First-principles data

DFT-PBEsol gives LuBiO4 (P2/c) an elastic Debye temperature of 242.8 K.

DFT-PBEsol gives AlPdNiIn (F-43m) an elastic Debye temperature of 256.6 K.

DFT-PBEsol predicts that AuNi2Sn (P4/mmm) has an elastic Debye temperature of 271.8 K.

DFT-PBEsol gives PdSnS2 (R-3m) an elastic Debye temperature of 277.6 K.

DFT-PBEsol gives VCuGa2 (P4/mmm) an elastic Debye temperature of 448.1 K.

DFT-r2SCAN gives AuGeP (P3m1) an elastic Debye temperature of 232.4 K.

HISS predicts that Ag2Cu2TiS4 (I-42m) has an elastic Debye temperature of 267.1 K.

DFT-PBEsol gives CoGaSn (F-43m) an elastic Debye temperature of 308.6 K.